Calculations on orthorhombic europium iodide (EuI2) in No. 62 with MGGAC yield a net magnetization of 2.33 μB/atom.
With PBEsol, we obtain for tetragonal As1 Cu1 Np1 O1 in No. 129 a net magnetization of 0.77 μB/atom.
Calculations on cubic BaNiO3 (cell parameters taken from SrNiO3) with MN15-L yield a calculated E_g of 0.00 eV.
With vdW-DF3-opt2, we obtain for orthorhombic Pb2 S1 Te1 in No. 26 (remark: doubtful: it relaxed to a cell whose proportions differ from the given one's by over 8%) a mean atomic volume of 36.7 Å³/atom.